[HSE06-D3(BJ)//r²SCAN+rVV10] otherwise Cl-terminated Si(001)-(2×1), reaction SnCl2(g) → SnCl2* (addition to dangling bonds; the Sn atom bridges the two sites) at the two atoms of one dimer (bare Si and bare Si), 2.36 nm² cell (remark: its k-points omit Γ, so the gap may be too wide): theoretical pre-reaction bandgap of the thin slab with surface states included = 1.56 eV, E_HOMO (slab, vs. vacuum, before reaction) = -6.31 eV, E_LUMO − E_vac of the slab before reaction = -4.75 eV, theoretical thin-slab band gap including surface states with the products adsorbed = 2.29 eV
[r²SCAN+rVV10] Ge(111), with one H on each top Ge atom, etch step (*Ge)SiHF2 + HF(g) → *GeH + SiHF3(g) (HF breaking the last Si-Ge back bond), 1.25 nm² cell (remark: its k-points omit Γ, so the gap may be too wide): theoretical pre-reaction bandgap of the thin slab with surface states = 1.48 eV, theoretical transition-state bandgap of the thin slab with surface states = 1.49 eV, theoretical thin-slab band gap including surface states after the reaction step and removal of any gaseous product = 1.49 eV
[r²SCAN+rVV10] α-quartz SiO2(0001) with 9.7 geminal silanols per nm², etch step (*O)2SiF2 + Cl2(g) → (*O)SiClF2 + *OCl (Cl2 breaking the Si-O back bond), 1.44 nm² cell: theoretical pre-reaction bandgap of the thin slab with surface states = 6.22 eV, theoretical transition-state bandgap of the thin slab with surface states = 3.94 eV
[HSE06-D3(BJ)//r²SCAN+rVV10] amorphous Al2O3 slab carrying 7.2 F atoms per nm² of surface, etch step *AlF2 + *O + HF(g) + HF(g) → *AlF2-F + *O-H + HF(g) (HF splitting its H-F bond over AlF2 and O, with a second HF as the proton's relay), at a site with one Al that starts bonded to F at 1.65, F at 1.72, O at 1.79 and O at 1.82 Å, 1.11 nm² cell (remark: one patch of a glass that a learned potential made; one site of one small amorphous model; the surface is metastable, as it has a lower form): theoretical pre-reaction bandgap of the thin slab with surface states = 5.53 eV, HOMO level of the slab before the etch step (E_vac = 0) = -9.30 eV, vacuum-aligned LUMO level of the starting slab = -3.77 eV, theoretical transition-state bandgap of the thin slab with surface states = 5.49 eV
[HSE06-D3(BJ)//r²SCAN+rVV10] a-Si2N2O (1.7 NH2 nm⁻², 3.4 OH nm⁻², 3.4 NH nm⁻²), etch step (*NH)2(*O)Si(OH) + HF(g) + NH3(g) → (*NH)2(*O)SiF + H2O(g) + NH3(g) (HF replacing OH, with NH3 as the proton's relay), at the Si that starts bonded to O at 1.62, O at 1.66, N at 1.70 and N at 1.73 Å, whose 1.62 Å bond breaks, 1.18 nm² cell (remark: one patch of a glass that a learned potential made; one site of one small amorphous model; the surface is metastable, as it has a lower form): theoretical pre-reaction bandgap of the thin slab with surface states = 5.19 eV, HOMO level of the slab before the etch step (E_vac = 0) = -6.25 eV, vacuum-aligned LUMO level of the starting slab = -1.06 eV
[HSE06-D3(BJ)//r²SCAN+rVV10] otherwise hydrogen-covered (000-1) face of 4H-SiC, reaction H(g) + SiH2Cl* → SiH2* + HCl(g) (abstraction by a radical) at a surface C atom, a neighbouring C bears H, 0.98 nm² cell (remark: its k-points omit Γ, so the gap may be too wide): theoretical pre-reaction bandgap of the thin slab with surface states included = 3.81 eV, E_HOMO (slab, vs. vacuum, before reaction) = -5.22 eV, E_LUMO − E_vac of the slab before reaction = -1.40 eV, theoretical transition-state bandgap of the thin slab with surface states included = 2.35 eV, theoretical thin-slab band gap including surface states after the reaction and removal of any gaseous product = 2.58 eV, post-reaction HOMO level of the slab relative to E_vac (any gaseous by-product removed) = -4.95 eV
[HSE06-D3(BJ)//r²SCAN+rVV10] β-Si3N4(0001) with 6.0 NH2 and 6.0 NH per nm², reaction N-H* + SiH3(NiPr2) → N-SiH2(NiPr2)* + H2 (first ligand exchange), 1.50 nm² cell: theoretical pre-reaction bandgap of the thin slab with surface states included = 4.14 eV, E_HOMO (slab, vs. vacuum, before reaction) = -4.87 eV, E_LUMO − E_vac of the slab before reaction = -0.73 eV, theoretical transition-state bandgap of the thin slab with surface states included = 4.50 eV, theoretical thin-slab band gap including surface states after the reaction and removal of any gaseous product = 4.20 eV, post-reaction HOMO level of the slab relative to E_vac (any gaseous by-product removed) = -4.97 eV
[HSE06-D3(BJ)//r²SCAN+rVV10] amorphous InGaZnO4 with 6.9 OH per nm², reaction O-GaCl2* + H2O → O-GaCl(OH)* + HCl (co-reactant's ligand exchange; following O-H* + GaCl3 → O-GaCl2* + HCl; the grafted Ga is bonded to one O and one OH of the surface), 1.16 nm² cell (remark: one patch of a glass that a learned potential made): theoretical pre-reaction bandgap of the thin slab with surface states included = 3.31 eV, E_HOMO (slab, vs. vacuum, before reaction) = -8.27 eV, E_LUMO − E_vac of the slab before reaction = -4.97 eV, theoretical transition-state bandgap of the thin slab with surface states included = 3.24 eV, theoretical thin-slab band gap including surface states after the reaction and removal of any gaseous product = 3.31 eV, post-reaction HOMO level of the slab relative to E_vac (any gaseous by-product removed) = -7.94 eV
[HSE06-D3(BJ)//r²SCAN+rVV10] H-covered Si(110), neutral Sb atom on Si's site, 1.25 nm² cell (remark: its electronic state is in doubt; its k-points omit Γ, so the gap may be too wide): theoretical gap of the thin slab with its surface states (with Sb in the sixth atomic layer) = 0.13 eV, highest occupied level of the slab (with Sb in the sixth atomic layer, relative to vacuum) = -3.60 eV, lowest unoccupied level of the slab (with Sb in the sixth atomic layer, relative to vacuum) = -3.47 eV
[HSE06-D3(BJ)//r²SCAN+rVV10] bare (110) surface of GaAs, etch step HF(g) → F (on 1 Ga) + H (on 1 As) (HF splitting its H-F bond, starting over Ga and As), 1.35 nm² cell (remark: its k-points omit Γ, so the gap may be too wide): theoretical pre-reaction bandgap of the thin slab with surface states = 2.02 eV, HOMO level of the slab before the etch step (E_vac = 0) = -5.70 eV, vacuum-aligned LUMO level of the starting slab = -3.68 eV, theoretical transition-state bandgap of the thin slab with surface states = 2.03 eV, theoretical band gap of the thin slab with adsorbed products, including surface states = 2.02 eV
[HSE06-D3(BJ)//r²SCAN+rVV10] (100) surface of Si0.5Ge0.5 in the 2×1 reconstruction with one H at each end of every dimer, etch step (*Si)Si(OH)3 + H2O(g) + H2O(g) → *SiH + H2O(g) + Si(OH)4(g) (H2O breaking the last Si-Si back bond, with a second H2O as the proton's relay; once the site has reacted with 2 H2O), at the Si that starts bonded to O at 1.63, O at 1.64, O at 1.65 and Si at 2.36 Å, whose 2.36 Å bond breaks, 1.22 nm² cell (remark: its k-points omit Γ, so the gap may be too wide; may include the relief of strain in an etched pit; one random arrangement of the alloy): theoretical thin-slab band gap including surface states after the reaction step and removal of any gaseous product = 2.23 eV, E_HOMO of the reacted slab (E_vac = 0, any gas product removed) = -5.29 eV, lowest unoccupied energy level of the slab relative to vacuum after the reaction step and removal of any gaseous product = -3.06 eV